When trigonal Te (+1% biaxial strain in the (10-10) plane) is calculated with PBEsol+D3, the energy relative to the unstrained structure is 1.312 meV atom⁻¹ and the mean biaxial stress (tension positive) is 0.694 GPa. When monoclinic ordered Ge0.5Si2.5N4 (space group Pm) (+1.5% biaxial strain in the (001) plane) is calculated with DFT-PBEsol, the energy relative to the unstrained structure is 6.393 meV atom⁻¹ and the mean biaxial stress (tension positive) is 6.338 GPa. We ran PET-OMAD-S (machine-learned potential) on orthorhombic ordered W0.5Mo0.5 (space group Pmm2) (+1.2% uniaxial strain along [010]) and found that its energy relative to the unstrained structure is 1.902 meV atom⁻¹ and its uniaxial stress σ (positive in tension) is 3.262 GPa. We ran vdW-DF on monoclinic Pt3ZrSe8 (space group P2/m) (+1.6% biaxial strain in the (001) plane, other dimensions held) (remark: doubtful: it relaxed to a cell whose proportions differ from the given one's by over 8%) and found that its energy relative to the unstrained structure is 5.275 meV atom⁻¹ and its mean biaxial stress (tension positive) is 1.924 GPa. We ran DFT (LDA) on tetragonal MoGeSi (space group I4mm) (+3% biaxial strain in the (001) plane) and found that its energy relative to the unstrained structure is 33.36 meV atom⁻¹ and its mean biaxial stress (tension positive) is 12.27 GPa. When monoclinic Nb3TaAsP3 (space group Cm) (+1% biaxial strain in the (001) plane) is calculated with CHGNet 0.3.0 (machine-learned potential), the energy relative to the unstrained structure is 1.256 meV atom⁻¹ and the mean biaxial stress (tension positive) is 1.175 GPa. We ran DFT-PBEsol on orthorhombic ordered Mg0.25Zn0.75O (space group Pmm2) (+1.6% uniaxial strain along [100]) and found that its energy relative to the unstrained structure is 0.945 meV atom⁻¹ and its uniaxial stress σ (positive in tension) is 1.414 GPa. When In7PAs3Sb3 (space group Imm2) (-3% biaxial strain in the (001) plane, other dimensions held) is calculated with PET-OMAD-S (machine-learned potential), the energy relative to the unstrained structure is 19.76 meV atom⁻¹ and the mean biaxial stress (tension positive) is -3.699 GPa. When monoclinic AlSc3O6 (space group Cm) (+0.8% uniaxial strain along [010]) is calculated with PET-OMAD-S (machine-learned potential), the energy relative to the unstrained structure is 0.618 meV atom⁻¹ and the uniaxial stress σ (positive in tension) is 2.202 GPa. We ran PET-MAD-S 1.6 (machine-learned potential) on Sc7InN8 (space group C2/m) (+1% biaxial strain in the (010) plane, other dimensions held) and found that its energy relative to the unstrained structure is 3.423 meV atom⁻¹ and its mean biaxial stress (tension positive) is 4.643 GPa. We ran LAK on In2PAs (space group P-4m2) (+3% biaxial strain in the (001) plane) and found that its energy relative to the unstrained structure is 12.54 meV atom⁻¹ and its mean biaxial stress (tension positive) is 2.201 GPa. When trigonal ordered NbS0.75Se1.25 (space group P3m1) (+1.5% biaxial strain in the (0001) plane) is calculated with PBE+D3(BJ), the energy relative to the unstrained structure is 5.502 meV atom⁻¹ and the mean biaxial stress (tension positive) is 3.021 GPa. We ran SCC-DFTB (tight binding) on R8 Si (space group R-3) (+1% uniaxial strain along [0001]) and found that its energy relative to the unstrained structure is 0.694 meV atom⁻¹ and its uniaxial stress σ (positive in tension) is 1.193 GPa. We ran DFT-PBEsol on 4H-SiC (space group P63mc) (+1.5% biaxial strain in the (0001) plane) and found that its energy relative to the unstrained structure is 8.347 meV atom⁻¹ and its mean biaxial stress (tension positive) is 8.394 GPa. When In2Ga2P3As (space group R3m) (-1.5% uniaxial strain along [0001]) is calculated with MACE-MPA-0 (machine-learned potential), the energy relative to the unstrained structure is 1.854 meV atom⁻¹ and the uniaxial stress σ (positive in tension) is -1.595 GPa. We ran GFN1-xTB (tight binding) on orthorhombic ordered PbS0.2Se0.8 (space group Immm) (+3.6% uniaxial strain along [001], other dimensions held) and found that its energy relative to the unstrained structure is 16.27 meV atom⁻¹ and its uniaxial stress σ (positive in tension) is 5.576 GPa. We ran SevenNet-0 (machine-learned potential) on MgO (space group Fm-3m) (+2.4% biaxial strain in the (001) plane) and found that its energy relative to the unstrained structure is 7.867 meV atom⁻¹ and its mean biaxial stress (tension positive) is 5.313 GPa. We ran PET-MAD-S 1.6 (machine-learned potential) on hexagonal ordered Li3P0.5As0.5 (space group P-6m2) (+3% biaxial strain in the (10-10) plane) and found that its energy relative to the unstrained structure is 8.032 meV atom⁻¹ and its mean biaxial stress (tension positive) is 2.632 GPa. When trigonal Cd2SrSb2 (space group P-3m1) (+2.25% biaxial strain in the (10-10) plane) is calculated with PET-OMat-S (machine-learned potential), the energy relative to the unstrained structure is 6.310 meV atom⁻¹ and the mean biaxial stress (tension positive) is 1.387 GPa. We ran PET-OMat-S (machine-learned potential) on a sheet of PbSe (-0.5% uniaxial strain in its plane, at right angles to a shortest lattice vector) and found that its energy relative to the unstrained structure is 0.119 meV atom⁻¹ and its uniaxial stress (tension positive) is -0.153 N/m. We ran BKS (force field) on beta-quartz SiO2 (+0.5% uniaxial strain along [0001]) and found that its energy relative to the unstrained structure is 0.112 meV atom⁻¹ and its uniaxial stress σ (positive in tension) is 0.522 GPa. We ran rigid-ion Morse (force field) on trigonal ordered Ge0.5Si0.5O2 (space group P321) (-1% uniaxial strain along [0001]) and found that its energy relative to the unstrained structure is 0.974 meV atom⁻¹ and its uniaxial stress σ (positive in tension) is -1.722 GPa. When tetragonal CdMg2PI2Cl (space group P4/mmm) (-2% uniaxial strain along [001]) is calculated with PET-OMAD-S (machine-learned potential), the energy relative to the unstrained structure is 3.082 meV atom⁻¹ and the uniaxial stress σ (positive in tension) is -2.023 GPa. We ran DFT-PBEsol on monoclinic CdLi3Na3Br8 (space group C2/m) (+0.75% biaxial strain in the (100) plane) and found that its energy relative to the unstrained structure is 0.351 meV atom⁻¹ and its mean biaxial stress (tension positive) is 0.300 GPa. We ran BLYP on a sheet of TiSTe (+3% uniaxial strain along a shortest lattice vector, other dimensions held) and found that its energy relative to the unstrained structure is 6.379 meV atom⁻¹ and its uniaxial stress (tension positive) is 1.671 N/m. We ran CHGNet 0.3.0 (machine-learned potential) on a sheet of Mo2ReS5Se (+1.6% biaxial strain in its plane) and found that its energy relative to the unstrained structure is 5.797 meV atom⁻¹ and its mean in-plane stress (σ_xx + σ_yy)/2 (negative in compression) is 1.826 N/m. When tetragonal NiNd2O4 (space group I4/mmm) (+2% biaxial strain in the (110) plane, other dimensions held) is calculated with rigid-ion Morse (force field), the energy relative to the unstrained structure is 9.074 meV atom⁻¹ and the mean biaxial stress (tension positive) is 4.937 GPa. When monoclinic AlGa2InO6 (space group Cm) (+1% uniaxial strain along [010]) is calculated with DFT (LDA) (remark: doubtful: it includes the strain energy of another functional's geometry), the energy relative to the unstrained structure is 1.641 meV atom⁻¹. When tetragonal Ge3C (space group P-4m2) (+2.4% biaxial strain in the (110) plane, other dimensions held) is calculated with MACE-MPA-0 (machine-learned potential), the energy relative to the unstrained structure is 12.92 meV atom⁻¹ and the mean biaxial stress (tension positive) is 4.660 GPa. When anatase TiO2 (space group I41/amd) (-1% uniaxial strain along [110]) is calculated with DFT-PBE, the energy relative to the unstrained structure is 0.647 meV atom⁻¹ and the uniaxial stress σ (positive in tension) is -1.602 GPa. We ran PET-MAD-S 1.6 (machine-learned potential) on Ga2AlBP4 (space group Pm) (-4.5% biaxial strain in the (001) plane) and found that its energy relative to the unstrained structure is 52.34 meV atom⁻¹ and its mean biaxial stress (tension positive) is -10.91 GPa. We ran PET-OMAD-S (machine-learned potential) on 2H-GaAs (+0.75% biaxial strain in the (0001) plane) and found that its energy relative to the unstrained structure is 1.216 meV atom⁻¹ and its mean biaxial stress (tension positive) is 1.126 GPa.